Calculated properties

* ZrAuIn(110) slab (F-43m), 6.8 Å film: HSE06 calculated band gap 0.00 eV
* CsPdTe (C2/m): HSE06 calculated band gap 0.00 eV
* In2GaP2As(11-20) slab (P-3m1), 9.5 Å film: HSEsol calculated band gap 0.00 eV
* Rh2Co, film, in (0001) orientation,, about 13 Å thick ({111} on the underlying cubic axes): r²SCAN calculated band gap 0.00 eV
* Cd3Zn2S3Te2(100) slab (I-4m2), 8.4 Å film: r²SCAN calculated band gap 1.42 eV
* Ta4SiSe8(001) slab (F-43m), 10.3 Å film: HSE06 calculated band gap 0.76 eV
* HfVO4, (001) film, about 10 Å thick ({110} on the underlying tetragonal axes), with Se for the outermost O: HISS calculated band gap 0.00 eV
* NbMnIrAl(110) slab (F-43m), 8.6 Å film: r²SCAN calculated band gap 0.00 eV
* orthorhombic perovskite LaVO3: HSE06 (remark: not the ground state; doubtful) calculated band gap 2.21 eV [experiment: optical gap = 1.0 eV (indirect absorption edge, approximate)]
* BaCuSi(100) slab (P4/nmm), 8.3 Å film: rVV10 calculated band gap 0.00 eV
* PdPtGe(10-10) slab (P63mc), 14.2 Å film: HSE03 calculated band gap 0.00 eV
* VNi2Ge, film, in (010) orientation,, about 8 Å thick (on the ordered crystal's own axes), with Co for the outermost Ni: r²SCAN calculated band gap 0.00 eV
* HfZrNb2Sn2 (I4mm): SOGGA calculated band gap 0.00 eV
* SrMgPt2Zn (I-4m2), (100) surface, 8.3 Å film: r²SCAN calculated band gap 0.00 eV
* CuSn4 (P4/nbm): PBEsol calculated band gap 0.00 eV
* CdGeO3 (C2/c): N12-SX calculated band gap 3.42 eV